DFT results

| compound | symmetry | case | theory | result |
|---|---|---|---|---|
| Pt₂Ni | Immm | spins alternating (001) planes | r2SCAN meta-GGA | density of states within about 0.4 eV of the Fermi level 1.228 states/eV per atom; largest spin moment on one atom 0.929 μB; energy relative to the ferromagnetic start 43.50 meV per Ni atom |
| NbRu₃O₈ | C2/m | at 20 GPa | r2SCAN meta-GGA | density of states within about 0.4 eV of the Fermi level 0.602 states/eV per atom |
| Hf3ZrRu4 | C2/m | - | r2SCAN meta-GGA | density of states within about 0.4 eV of the Fermi level 0.253 states/eV per atom |
| TaFePd₄ | Cmmm | - | r2SCAN meta-GGA | density of states within about 0.4 eV of the Fermi level 0.573 states/eV per atom; largest spin moment on one atom 2.826 μB |